Simulation summary

| compound | symmetry | method | result |
|---|---|---|---|
| Ba3Pd2Zn9 | Immm | r2SCAN | bare plasma frequency ωpl 3.58 eV; rms electron group velocity at EF 5.08 ×10⁵ m/s; electrical resistivity times electron MFP 21.0 ×10⁻¹⁶ Ω m²; lowest plasma frequency ωp 3.06 eV; maximum Drude plasma frequency 4.24 eV; ρ × λ (best axis) 15.8 ×10⁻¹⁶ Ω m² |
| Mg₂Ag₃Zn₄ | C2/m, monoclinic | r2SCAN | bare plasma frequency ωpl 7.37 eV; rms electron group velocity at EF 11.6 ×10⁵ m/s; electrical resistivity times electron MFP 11.1 ×10⁻¹⁶ Ω m²; lowest plasma frequency ωp 6.48 eV; maximum Drude plasma frequency 7.97 eV; ρ × λ (best axis) 9.81 ×10⁻¹⁶ Ω m² |
| SrMg₃Pd | Pm3̄m, cubic | r2SCAN | bare plasma frequency ωpl 4.31 eV; rms electron group velocity at EF 5.55 ×10⁵ m/s; electrical resistivity times electron MFP 16.5 ×10⁻¹⁶ Ω m²; transport spin polarization 21 % |
| Pd₆In₂B | Fm3̄m, cubic | r2SCAN | bare plasma frequency ωpl 4.22 eV; rms electron group velocity at EF 5.14 ×10⁵ m/s; electrical resistivity times electron MFP 15.3 ×10⁻¹⁶ Ω m² |
| Mg₃Rh₂ZnIn₃ | P6̄2m, hexagonal | r2SCAN | bare plasma frequency ωpl 4.82 eV; rms electron group velocity at EF 6.24 ×10⁵ m/s; electrical resistivity times electron MFP 14.7 ×10⁻¹⁶ Ω m²; lowest plasma frequency ωp 4.57 eV; maximum Drude plasma frequency 4.93 eV; ρ × λ (best axis) 14.4 ×10⁻¹⁶ Ω m² |
| La₃Cu₄Sn₄ | Immm, orthorhombic | r2SCAN | bare plasma frequency ωpl 2.77 eV; rms electron group velocity at EF 5.28 ×10⁵ m/s; electrical resistivity times electron MFP 35.2 ×10⁻¹⁶ Ω m²; lowest plasma frequency ωp 2.39 eV; maximum Drude plasma frequency 3.38 eV; ρ × λ (best axis) 24.4 ×10⁻¹⁶ Ω m² |
| Cu4AuGe | Imma | r2SCAN | bare plasma frequency ωpl 6.53 eV; rms electron group velocity at EF 8.35 ×10⁵ m/s; electrical resistivity times electron MFP 10.1 ×10⁻¹⁶ Ω m²; lowest plasma frequency ωp 6.23 eV; maximum Drude plasma frequency 6.72 eV; ρ × λ (best axis) 9.53 ×10⁻¹⁶ Ω m² |
| Ba₃Rh | Cmcm, orthorhombic | r2SCAN+rVV10 | bare plasma frequency ωpl 2.13 eV; rms electron group velocity at EF 3.19 ×10⁵ m/s; electrical resistivity times electron MFP 37.3 ×10⁻¹⁶ Ω m²; lowest plasma frequency ωp 1.76 eV; maximum Drude plasma frequency 2.51 eV; ρ × λ (best axis) 27.3 ×10⁻¹⁶ Ω m² |
| Ba2PdAg2 | C2/m | r2SCAN | bare plasma frequency ωpl 2.93 eV; rms electron group velocity at EF 4.53 ×10⁵ m/s; electrical resistivity times electron MFP 27.8 ×10⁻¹⁶ Ω m²; lowest plasma frequency ωp 2.48 eV; maximum Drude plasma frequency 3.60 eV; ρ × λ (best axis) 18.8 ×10⁻¹⁶ Ω m² |
| V₂CrMn | F4̄3m, cubic | r2SCAN | bare plasma frequency ωpl 4.93 eV; rms electron group velocity at EF 4.19 ×10⁵ m/s; electrical resistivity times electron MFP 9.21 ×10⁻¹⁶ Ω m²; transport spin polarization -14 % |
| Mn2PdAu | Pmmm | r2SCAN | bare plasma frequency ωpl 5.16 eV; rms electron group velocity at EF 7.03 ×10⁵ m/s; electrical resistivity times electron MFP 13.8 ×10⁻¹⁶ Ω m²; lowest plasma frequency ωp 4.15 eV; maximum Drude plasma frequency 5.61 eV; ρ × λ (best axis) 11.7 ×10⁻¹⁶ Ω m² |
| CrNiPdPt | I4̄m2, tetragonal | r2SCAN | bare plasma frequency ωpl 4.18 eV; rms electron group velocity at EF 3.22 ×10⁵ m/s; electrical resistivity times electron MFP 9.90 ×10⁻¹⁶ Ω m²; lowest plasma frequency ωp 2.81 eV; maximum Drude plasma frequency 4.72 eV; ρ × λ (best axis) 8.11 ×10⁻¹⁶ Ω m² |
| Sc₃MgO | Cmcm, orthorhombic | r2SCAN | bare plasma frequency ωpl 2.49 eV; rms electron group velocity at EF 2.61 ×10⁵ m/s; electrical resistivity times electron MFP 22.5 ×10⁻¹⁶ Ω m²; lowest plasma frequency ωp 1.37 eV; maximum Drude plasma frequency 3.55 eV; ρ × λ (best axis) 12.0 ×10⁻¹⁶ Ω m² |
| Ca₂GaN | P2₁/m, monoclinic | r2SCAN | bare plasma frequency ωpl 3.72 eV; rms electron group velocity at EF 6.13 ×10⁵ m/s; electrical resistivity times electron MFP 24.4 ×10⁻¹⁶ Ω m²; lowest plasma frequency ωp 0.49 eV; maximum Drude plasma frequency 5.62 eV; ρ × λ (best axis) 11.0 ×10⁻¹⁶ Ω m² |
| Ca2CuZn7 | P-4m2 | r2SCAN | bare plasma frequency ωpl 6.72 eV; rms electron group velocity at EF 8.16 ×10⁵ m/s; electrical resistivity times electron MFP 9.45 ×10⁻¹⁶ Ω m²; lowest plasma frequency ωp 5.70 eV; maximum Drude plasma frequency 7.17 eV; ρ × λ (best axis) 8.08 ×10⁻¹⁶ Ω m² |
| SrCa₄Ir | Immm, orthorhombic | r2SCAN | bare plasma frequency ωpl 2.98 eV; rms electron group velocity at EF 4.06 ×10⁵ m/s; electrical resistivity times electron MFP 23.8 ×10⁻¹⁶ Ω m²; lowest plasma frequency ωp 2.45 eV; maximum Drude plasma frequency 3.76 eV; ρ × λ (best axis) 16.3 ×10⁻¹⁶ Ω m² |
| Y₄Co₇Si₆ | Im3̄m, cubic | r2SCAN | bare plasma frequency ωpl 2.22 eV; rms electron group velocity at EF 2.17 ×10⁵ m/s; electrical resistivity times electron MFP 23.1 ×10⁻¹⁶ Ω m²; transport spin polarization -4 % |
| CaCu₂Zn₄ | I4/mmm, tetragonal | r2SCAN | bare plasma frequency ωpl 5.61 eV; rms electron group velocity at EF 7.73 ×10⁵ m/s; electrical resistivity times electron MFP 12.7 ×10⁻¹⁶ Ω m²; lowest plasma frequency ωp 5.56 eV; maximum Drude plasma frequency 5.71 eV; ρ × λ (best axis) 12.6 ×10⁻¹⁶ Ω m² |
| La₄Zn₃ | R3̄m, rhombohedral | r2SCAN | bare plasma frequency ωpl 3.14 eV; rms electron group velocity at EF 2.99 ×10⁵ m/s; electrical resistivity times electron MFP 16.5 ×10⁻¹⁶ Ω m²; lowest plasma frequency ωp 3.09 eV; maximum Drude plasma frequency 3.16 eV; ρ × λ (best axis) 15.9 ×10⁻¹⁶ Ω m² |
| Zn₂Ni₉O₁₃ | C2/m, monoclinic | r2SCAN+U | bare plasma frequency ωpl 1.22 eV; rms electron group velocity at EF 1.80 ×10⁵ m/s; electrical resistivity times electron MFP 67.5 ×10⁻¹⁶ Ω m²; lowest plasma frequency ωp 0.12 eV; maximum Drude plasma frequency 1.97 eV; ρ × λ (best axis) 27.9 ×10⁻¹⁶ Ω m² |
| La₃IrAl₃Ge₂ | P6̄2m, hexagonal | r2SCAN | bare plasma frequency ωpl 2.44 eV; rms electron group velocity at EF 4.34 ×10⁵ m/s; electrical resistivity times electron MFP 36.6 ×10⁻¹⁶ Ω m²; lowest plasma frequency ωp 2.17 eV; maximum Drude plasma frequency 2.91 eV; ρ × λ (best axis) 23.5 ×10⁻¹⁶ Ω m² |
| Mg2Zr | I4/mmm | r2SCAN | bare plasma frequency ωpl 3.45 eV; rms electron group velocity at EF 5.44 ×10⁵ m/s; electrical resistivity times electron MFP 24.4 ×10⁻¹⁶ Ω m²; lowest plasma frequency ωp 1.51 eV; maximum Drude plasma frequency 4.09 eV; ρ × λ (best axis) 17.6 ×10⁻¹⁶ Ω m² |
| Y₂Pd₂Cu | Immm, orthorhombic | r2SCAN | bare plasma frequency ωpl 3.54 eV; rms electron group velocity at EF 4.47 ×10⁵ m/s; electrical resistivity times electron MFP 19.2 ×10⁻¹⁶ Ω m²; lowest plasma frequency ωp 2.78 eV; maximum Drude plasma frequency 4.59 eV; ρ × λ (best axis) 13.0 ×10⁻¹⁶ Ω m² |
| Nb₂VS₆ | C2/m, monoclinic | r2SCAN+rVV10 | bare plasma frequency ωpl 1.36 eV; rms electron group velocity at EF 1.79 ×10⁵ m/s; electrical resistivity times electron MFP 58.2 ×10⁻¹⁶ Ω m²; lowest plasma frequency ωp 0.46 eV; maximum Drude plasma frequency 2.10 eV; ρ × λ (best axis) 24.6 ×10⁻¹⁶ Ω m² |
| Mg₂Ag₂Au₃ | C2/m, monoclinic | r2SCAN | bare plasma frequency ωpl 7.00 eV; rms electron group velocity at EF 11.5 ×10⁵ m/s; electrical resistivity times electron MFP 11.9 ×10⁻¹⁶ Ω m²; lowest plasma frequency ωp 6.63 eV; maximum Drude plasma frequency 7.52 eV; ρ × λ (best axis) 10.5 ×10⁻¹⁶ Ω m² |
| TbNi₂P₂ | I4/mmm, tetragonal | r2SCAN | bare plasma frequency ωpl 4.34 eV; rms electron group velocity at EF 5.62 ×10⁵ m/s; electrical resistivity times electron MFP 15.0 ×10⁻¹⁶ Ω m²; lowest plasma frequency ωp 4.11 eV; maximum Drude plasma frequency 4.77 eV; ρ × λ (best axis) 12.3 ×10⁻¹⁶ Ω m² |
| Zr5AgSb3 | P63/mcm | r2SCAN | bare plasma frequency ωpl 2.71 eV; rms electron group velocity at EF 3.67 ×10⁵ m/s; electrical resistivity times electron MFP 26.3 ×10⁻¹⁶ Ω m²; lowest plasma frequency ωp 2.10 eV; maximum Drude plasma frequency 3.63 eV; ρ × λ (best axis) 15.6 ×10⁻¹⁶ Ω m² |
| ScAg₂Ga | F4̄3m, cubic | r2SCAN | bare plasma frequency ωpl 4.85 eV; rms electron group velocity at EF 6.03 ×10⁵ m/s; electrical resistivity times electron MFP 13.6 ×10⁻¹⁶ Ω m² |
| PtCu₁₅Zn₄ | P4/mmm, tetragonal | r2SCAN | bare plasma frequency ωpl 6.94 eV; rms electron group velocity at EF 9.24 ×10⁵ m/s; electrical resistivity times electron MFP 9.78 ×10⁻¹⁶ Ω m²; lowest plasma frequency ωp 6.40 eV; maximum Drude plasma frequency 7.19 eV; ρ × λ (best axis) 9.18 ×10⁻¹⁶ Ω m² |
| Ca₃AlN | Pm3̄m, cubic | r2SCAN | bare plasma frequency ωpl 3.72 eV; rms electron group velocity at EF 4.54 ×10⁵ m/s; electrical resistivity times electron MFP 16.5 ×10⁻¹⁶ Ω m² |
| LaCo₄Ga₈ | I4/mmm, tetragonal | r2SCAN | bare plasma frequency ωpl 4.07 eV; rms electron group velocity at EF 4.28 ×10⁵ m/s; electrical resistivity times electron MFP 15.6 ×10⁻¹⁶ Ω m²; lowest plasma frequency ωp 3.87 eV; maximum Drude plasma frequency 4.17 eV; ρ × λ (best axis) 15.6 ×10⁻¹⁶ Ω m² |
| Zr₃O | P6₃22, hexagonal | r2SCAN | bare plasma frequency ωpl 2.41 eV; rms electron group velocity at EF 2.31 ×10⁵ m/s; electrical resistivity times electron MFP 21.5 ×10⁻¹⁶ Ω m²; lowest plasma frequency ωp 1.85 eV; maximum Drude plasma frequency 3.25 eV; ρ × λ (best axis) 11.7 ×10⁻¹⁶ Ω m² |